Simulation summary

Co₂ZnSi, (110)-cut slab, film thickness ~11 Å, plane indexed on the ordered lattice by r²SCAN-L → work function Φ 4.8 eV
NbCoP [Pnma], (010) slab, 7.1 Å thick by HISS → electron affinity (EA) 4.4 eV